Computed values

[PBE+D3] AlIn4GaSe6, two-dimensional (2D) nanosheet (remark: doubtful: it includes the strain energy of another functional's geometry): alloy formation energy referenced to the corresponding AlGa5Se6 and AlIn5Se6 sheets = -0.927 meV atom⁻¹